Simulation summary

Experimentally, FeS2 (Pa-3) has a shear modulus of 132.5 GPa (pyrite, isotropic polycrystalline average), a Young's modulus of 299.9 GPa (pyrite), a Poisson's ratio of 0.137 (pyrite), a C11 of 379 GPa (single crystal, ultrasonic) and a C12 of 31 GPa (single crystal, ultrasonic). At the B3LYP level, iron pyrite (FeS2) shows an isotropic shear modulus of 119 GPa, an E_iso of 261 GPa, a Poisson coefficient ν in the isotropic approximation of 0.103, an elastic tensor component C11 of 300 GPa, an elastic tensor component C12 of 14.6 GPa and an elastic tensor component C13 of 14.6 GPa.
At the r2SCAN level, hexagonal La2O3 in P-3m1, trigonal shows an isotropic shear modulus of 42.5 GPa, an E_iso of 114 GPa, a Poisson coefficient ν in the isotropic approximation of 0.344, an elastic tensor component C12 of 126 GPa, an elastic tensor component C44 of 63.6 GPa and an elastic tensor component C66 of 42.8 GPa.
At the LDA level, alpha-Sr3(PO4)2 in R-3m, rhombohedral shows an isotropic shear modulus of 56.2 GPa, an E_iso of 144 GPa, a Poisson coefficient ν in the isotropic approximation of 0.282, an elastic tensor component C11 of 175 GPa, an elastic tensor component C12 of 71.4 GPa and an elastic tensor component C13 of 67.5 GPa.
According to revTPSS, CsCl-type TmCd has an isotropic shear modulus of 32.4 GPa, an E_iso of 83.9 GPa, a Poisson coefficient ν in the isotropic approximation of 0.296, an elastic tensor component C11 of 88.8 GPa, an elastic tensor component C12 of 58.6 GPa and an elastic tensor component C13 of 58.6 GPa.